Simulation summary

[GW (G₀W₀@HSE06)] PbSn3Te4 in Pm-3m: calculated minimum vertical gap between the valence and conduction bands = 0.29 eV